Simulation summary

ωB97M-V/SMD//B3LYP-D4 with no outer waters gives [Sr(C4H4O6)(OH)(H2O)5]- (solvent: water) (distorted pentagonal bipyramidal, singlet, ligand bound by 1 carboxyl O, protonated at alcohol O ×2; ligand, in any protonation state: L-tartrate) a HOMO eigenvalue of -9.692 eV, a LUMO energy (may be a diffuse state) of 0.476 eV, a Gibbs energy of solvation in a continuum solvent of -482.0 kJ mol⁻¹ and an electric dipole moment μ (centre-of-mass origin) of 31.89 D.
r2SCAN + T-matrix and Boltzmann transport predicts that a vacancy on O's site in monoclinic ZrO2 (space group P21/c) (threefold O site, neutral, 1e20 defects/cm³, axes a < b < c) (remark: this method missed its lab check; the change in the bonds probably reaches beyond the atoms calculated; the host's anharmonic force constants fit less well than usual; a lower structure may have been missed; this charge state may not be the stable one) has a lattice thermal conductivity along the a axis at 300 K of 9.60 W m-1 K-1, a phonon thermal conductivity in the b direction at 300 K of 10.8 W m-1 K-1 and a phonon thermal conductivity normal to the (001) plane at 300 K of 8.47 W m-1 K-1.
r2SCAN-D4//ωB97X-D3(BJ) gives the gas-phase protolysis MgCp2 + N2H4 → Mg(NH2NH)Cp + CpH (remark: the same calculation in ωB97M-V missed its lab check on activation energies; the saddle lies below the separated products) a ΔH‡(298 K) relative to separated reactants on the singlet surface of 49.5 kJ mol⁻¹.
r2SCAN+rVV10 on rescaled rev-vdW-DF2 geometries predicts that near-surface diffusion of S away from the bulk in Ni/Si-terminated NiSi(111) (b < a < c convention, S at 1.3 atoms/nm², hopping from its ground-state site 2.15 to 4.3 Å deep to that within 2.15 Å) (remark: not checked against measurements; a host atom moved far off its site; metastable, as a structure with a displaced host atom lies over 1 eV lower; the saddle leads to a state with a displaced host atom; not the effective barrier, as the route passes a lower minimum that would trap the atom) has an energy of the saddle point relative to the starting site, without zero-point energy of 0.01 eV.
LC-ωPBE-D3(BJ)/SMD//B3LYP-D4 gives OH⁻ attack on a WO2(OH)-OWO2OH cluster representing WO3 with W–O bond rupture in aqueous medium (hydrolysis in 1 M etchant with 2 extra explicit solvent waters) (remark: this method missed its lab check; the change with temperature is unreliable; rough, as its top isn't a saddle; the metal has fewer neighbors than in many solids, so may react far more easily than its film; the metal may hold too few waters; ωB97M-V's barriers on metals are below measured ones; forms with a further bridge, which can be much lower, were left out) a common logarithm of the transition-state theory (TST) rate per bond per second in 1 molar etchant at 80 °C of 8.9.
transition-state theory on r2SCAN+rVV10 predicts that the reaction P=O + H2 → P(H)-OH of one molecule with one P=O bond in BPSG with an atomic ratio B:P:Si = 3:2:14 (modeled as Si28B6P4O75) (for a single 1.45 Å double bond picked because its product lies low, with 4 O on the attacked P and 1 P on the O of the double bond) (remark: not checked against measurements; the glass is a bond-switching model; other bonds change too; may be several orders of magnitude too high; no tunnelling or back reaction) has a log10 of the first-order rate constant in s⁻¹ at 25 °C for a molecule adjacent to the bond of -16.7 and a log10 of the number of reactions per bond per second at 25 °C when equilibrated with the gas at 1 bar of -29.6.
RPBE on rescaled r2SCAN geometries predicts that He trapped at a vacancy in Ti (space group P63/mmc) (He next to 3 Ti, including the vacancy's formation, He taken from He gas) (remark: not checked against measurements) has a solution energy E_sol excluding zero-point energy of 3.72 eV and an energy of dissolution (r2SCAN ZPVE included) of 3.77 eV.
RPBE//rev-vdW-DF2 gives the transfer of one hydrogen atom from a ligand of adsorbed Co(acac)3 onto the Co(0001) surface to leave adsorbed Co(CH3C(O)CHC(CH2)O)(acac)2 (acac: acetylacetonate) (remark: close to its periodic image, so may depend on the cell's size; the barrier may be far too high, as the path may not begin at the reactant's lowest pose; it probably has a faster way to split) an E_a,app (from the gas-phase reactant) of 2.81 eV.
ωB97M-V/C-PCM//B3LYP-D4 with no outer waters and a literature proton hydration energy predicts that the [CuF(H2O)5]²⁺/[CuF(H2O)5]⁺ couple in aqueous solution (remark: the same calculation in ωB97M-V/SMD missed its lab check) has an E° vs SHE of 3.84 V.
DD-r2SCAN predicts that Au on Si's site in zinc-blende SiGe (space group F-43m) (an ordered alloy, net spin 0 μB at charge -1 and 1 μB at charge -2) (remark: the spin is unsure; the same atoms are lower as another defect; such values missed their lab check) has an emission FWHM at 0 K for hole capture in charge state -2 of 0.09 eV.
optB86b-vdW on r2SCAN geometries gives a scandium-on-aluminum substitution (ScAl) in CuAl2 intermetallic (space group #140) (remark: not checked against measurements) a Sc impurity formation energy, referenced to bulk Sc and bulk Al of -0.77 eV.
binary-encounter-Bethe (BEB) theory on Hartree-Fock orbitals with an ωB97M-V threshold gives gaseous TaI2 (name: tantalum diiodide) (remark: not checked against measurements; a ground state's spin is unsure) a k_ion (Maxwellian electrons, k_BT = 2 eV) of 1.1e-15 m³/s, a k_ion (Maxwellian electrons, k_BT = 3 eV) of 7.2e-15 m³/s and a k_ion (Maxwellian electrons, k_BT = 5 eV) of 3.7e-14 m³/s.
rev-vdW-DF2 gives Ru(acac)2 adsorbed on Al-terminated RuAl(100) precovered with 7.4 Al per nm² (1.61 nm² cell, acac: acetylacetonate) a Bader charge on the adsorbate (net) of -6.39 e, a work function shift upon adsorption of -0.40 eV and a highest harmonic wavenumber of the adsorbate of 3058 1/cm.
r2SCAN predicts that a bismuth-on-carbon substitution (BiC) in tantalum aluminum carbide (Ta2AlC) (space group #194) (remark: not checked against measurements) has a dissolution energy of Bi with bulk Bi and diamond as reference states of 11.34 eV.
DD-PBE0 on HSE06 geometries predicts that the tantalum–indium complex (TaHf–InHf) in monoclinic HfO2 (charge -1, spin 1/2, about C1 symmetry, nucleus: O with 1 Ta at 2.02 Å and 2 Hf at 2.07 to 2.12 Å, 2.02 Å from the atom with the most spin) has an isotropic ¹⁷O hyperfine constant A_iso of 3.96 MHz, a ¹⁷O anisotropic hfi parameter (A∥ − a)/2 of -2.92 MHz, a quadrupolar coupling constant χ of oxygen-17 of -1.55 MHz and a Voronoi atomic spin population ρ of 0.029 electrons.
r2SCAN predicts that a Ga atom (bonded to 4 O; 3.89 Å from the defect) at interstitial H (charge -1; as a hydroxyl; nearest metals Ga at 2.5 Å, Ga at 2.7 Å, In at 2.7 Å, In at 2.7 Å and Zn at 2.8 Å) in amorphous InGaZnO_x (In/Ga/Zn molar ratio 1/4/1) (remark: not checked against measurements; a learned potential made the glass; metals trap two of the electrons, and in HSE06 such forms are almost never as stable as charge +1; includes a lasting rearrangement of the glass; without the cell's charged background, about 0.2 eV higher per unit of positive charge; with the core hole its sign may differ) has a Ga 1s BE shift (initial state only) vs. mean Ga BE of the defect-free film of -0.32 eV and an initial-state chemical shift of the Ga 1s XPS binding energy from the same atom's defect-free value of -0.01 eV.